First-principles data

We ran r2SCAN meta-GGA on monoclinic Ba4La2RuSbO12 (C2/m, monoclinic) and found that its density of states effective mass for electrons is 4.8 m₀, its conduction band effective density of states N_c at room temperature is 2.6e+20 per cm³, its ΔE to next CB (same spin) is 0.15 eV, its valence-band hole effective mass is 4.6 m₀, its hole DOS effective mass is 7.3 m₀ and its effective density of states in the valence band at room temperature is 5e+20 per cm³.